Computed values

At the an optimally tuned hybrid with spin-orbit coupling level, ClKO4Os [F-43m] shows a calculated band gap of 4.60 eV.
According to r²SCAN+U, Co2CrLiO4 [P-1] has a calculated band gap of 1.71 eV.
At the HSE06 hybrid DFT level, AsNaSZr [R3m] shows a calculated band gap of 0.76 eV.
According to HSE06 hybrid DFT, Na3GeO3 [R-3] has a calculated band gap of 3.88 eV.